First-principles data

amorphous SiO2 slab bearing 4.1 OH per square nanometer of surface, band of the C-C stretch of CH bonded to two C (mixed with the bend of CH bonded to two C; the 3rd highest in wavenumber of 4 such; one mode per cell) at the reacting site after the step O-H* + SiPh(OMe)3 → O-SiPh(OMe)2* + MeOH, 1.5 nm² surface cell / rev-vdW-DF2 (remark: one small patch, and a learned potential made the glass; the product may have lower forms) / mean length of the stretching bonds: 1.406 Å